DFT results

According to HSE06@PBE, monoclinic Sn3PtS6Se2 [Cm, No. 8] (3 GPa) has a calculated band gap of 1.33 eV.